{"compound": "silicon carbide (SiC)", "space_group": "P-6m2", "method": "non-SCC DFTB (tight binding)", "energy relative to the R3m phase [meV atom⁻¹]": 1312}